amorphous InGaZnO4 with a low mass density of 4.75 g cm⁻³, Zn atom (neighbours O at 1.83 and 2.09 Å; H at 1.63 Å; nearest metal In at 2.76 Å; 1.63 Å from the defect) at an O vacancy holding one H (charge 0; as H on metal; the missing O was bonded to 2 In and 1 Zn; nearest metals Zn at 1.7 Å, In at 2.3 Å, In at 2.4 Å, Ga at 3.2 Å and Ga at 3.7 Å) by LAK on r2SCAN geometries (remark: not checked against measurements; a learned potential made the glass; the isotropic part lacks core polarization; this form is never the stable one in HSE06) → isotropic HFCC of ⁶⁷Zn -7.2 MHz, smallest-magnitude principal component of the zinc-67 hyperfine interaction 4.2 MHz, ⁶⁷Zn hyperfine principal value (intermediate in magnitude) -11.9 MHz, largest-magnitude principal value of the ⁶⁷Zn hyperfine tensor -13.9 MHz
amorphous GaZnO_x (Ga/Zn = 1/2), Zn atom (neighbours O at 1.94, 1.96 and 1.97 Å; nearest metal Zn at 2.67 Å; 1.73 Å from the defect) at an O vacancy (charge +1; the missing O was bonded to 4 Zn; nearest metals Zn at 1.7 Å, Zn at 1.7 Å, Zn at 2.2 Å, Zn at 3.2 Å and Zn at 3.3 Å) by LAK on r2SCAN geometries (remark: not checked against measurements; a learned potential made the glass; the structure isn't a minimum in HSE06; the isotropic part lacks core polarization; this form is never the stable one in HSE06) → isotropic HFCC of ⁶⁷Zn 238 MHz, smallest-magnitude principal component of the zinc-67 hyperfine interaction 224 MHz, ⁶⁷Zn hyperfine principal value (intermediate in magnitude) 228 MHz, largest-magnitude principal value of the ⁶⁷Zn hyperfine tensor 262 MHz
amorphous GaZnO_x (Ga/Zn = 1/1), Zn atom (neighbours O at 1.85 and 2.00 Å; nearest metal Ga at 2.71 Å; 2.17 Å from the defect) with the most spin in its sphere at an O vacancy (charge +1; the missing O was bonded to 2 Ga and 1 Zn; nearest metals Ga at 1.9 Å, Zn at 2.2 Å, Ga at 2.9 Å, Ga at 3.0 Å and Ga at 3.6 Å) by r²SCAN (remark: not checked against measurements; a learned potential made the glass; the isotropic part lacks core polarization; this form is never the stable one in HSE06) → isotropic HFCC of ⁶⁷Zn 365 MHz, smallest-magnitude principal component of the zinc-67 hyperfine interaction 353 MHz, ⁶⁷Zn hyperfine principal value (intermediate in magnitude) 356 MHz, largest-magnitude principal value of the ⁶⁷Zn hyperfine tensor 385 MHz
amorphous multicomponent oxide with In, Ga and Zn cations in a mole ratio of 1:3:6, Zn atom (neighbours O at 1.90, 1.92 and 1.96 Å; H at 1.89 Å; nearest metal Ga at 2.95 Å; 1.89 Å from the defect) at an O vacancy holding one H (charge 0; as H on metal; the missing O was bonded to 2 In, 1 Ga and 1 Zn; nearest metals In at 1.9 Å, Zn at 2.0 Å, Ga at 2.6 Å, In at 2.6 Å and Zn at 3.0 Å) by HSE06 on r2SCAN geometries (remark: not checked against measurements; a learned potential made the glass; the isotropic part lacks core polarization; this form is never the stable one in HSE06) → isotropic HFCC of ⁶⁷Zn 8.9 MHz, smallest-magnitude principal component of the zinc-67 hyperfine interaction 7.9 MHz, ⁶⁷Zn hyperfine principal value (intermediate in magnitude) 8.3 MHz, largest-magnitude principal value of the ⁶⁷Zn hyperfine tensor 10.5 MHz
amorphous InZnO_x (In/Zn = 1/3), Zn atom (neighbours O at 2.02, 2.05, 2.06 and 2.24 Å; H at 1.76 Å; nearest metal Zn at 2.76 Å; 1.76 Å from the defect) at interstitial H (charge 0; as H on metal; nearest metals Zn at 1.7 Å, Zn at 1.8 Å, Zn at 2.5 Å, Zn at 2.8 Å and Zn at 2.8 Å) by r²SCAN (remark: a learned potential made the glass; the structure isn't a minimum in HSE06; the isotropic part lacks core polarization; this form is never the stable one in HSE06) → isotropic HFCC of ⁶⁷Zn -35.8 MHz, smallest-magnitude principal component of the zinc-67 hyperfine interaction -19.2 MHz, ⁶⁷Zn hyperfine principal value (intermediate in magnitude) -39.9 MHz, largest-magnitude principal value of the ⁶⁷Zn hyperfine tensor -48.3 MHz
amorphous GaZnO_x (Ga/Zn = 1/5), Zn atom (neighbours O at 1.88, 1.98 and 2.04 Å; H at 1.60 Å; nearest metal Zn at 2.79 Å; 1.6 Å from the defect) at an O vacancy holding one H (charge 0; as H on metal; the missing O was bonded to 4 Zn; nearest metals Zn at 1.7 Å, Zn at 2.1 Å, Zn at 2.2 Å, Zn at 2.7 Å and Ga at 3.2 Å) by r²SCAN (remark: not checked against measurements; a learned potential made the glass; it may ionize in a larger cell; the isotropic part lacks core polarization; this form is never the stable one in HSE06) → isotropic HFCC of ⁶⁷Zn 63.6 MHz, smallest-magnitude principal component of the zinc-67 hyperfine interaction 60.5 MHz, ⁶⁷Zn hyperfine principal value (intermediate in magnitude) 60.7 MHz, largest-magnitude principal value of the ⁶⁷Zn hyperfine tensor 69.7 MHz
amorphous multicomponent oxide with In, Ga and Zn cations in a mole ratio of 1:3:2, Zn atom (neighbours O at 1.92, 1.94 and 2.21 Å; H at 1.65 Å; nearest metal Zn at 2.93 Å; 1.65 Å from the defect) at an O vacancy holding one H (charge 0; as H on metal; the missing O was bonded to 1 In, 1 Ga and 1 Zn; nearest metals Zn at 1.9 Å, In at 2.2 Å, Ga at 2.9 Å, Zn at 3.3 Å and Zn at 3.7 Å) by LAK on r2SCAN geometries (remark: not checked against measurements; a learned potential made the glass; the isotropic part lacks core polarization; this form is never the stable one in HSE06) → isotropic HFCC of ⁶⁷Zn 63.8 MHz, smallest-magnitude principal component of the zinc-67 hyperfine interaction 60.2 MHz, ⁶⁷Zn hyperfine principal value (intermediate in magnitude) 61.5 MHz, largest-magnitude principal value of the ⁶⁷Zn hyperfine tensor 69.6 MHz
amorphous multicomponent oxide with In, Ga and Zn cations in a mole ratio of 1:1:4, Zn atom (neighbours O at 1.93, 1.93 and 2.04 Å; nearest metal Zn at 2.95 Å; 1.99 Å from the defect) at an O vacancy (charge +1; the missing O was bonded to 2 In and 2 Zn; nearest metals In at 1.7 Å, Zn at 2.0 Å, Zn at 2.3 Å, Ga at 3.0 Å and In at 3.1 Å) by r²SCAN (remark: not checked against measurements; a learned potential made the glass; the isotropic part lacks core polarization; this form is never the stable one in HSE06) → isotropic HFCC of ⁶⁷Zn 66.7 MHz, smallest-magnitude principal component of the zinc-67 hyperfine interaction 60.5 MHz, ⁶⁷Zn hyperfine principal value (intermediate in magnitude) 61.7 MHz, largest-magnitude principal value of the ⁶⁷Zn hyperfine tensor 77.9 MHz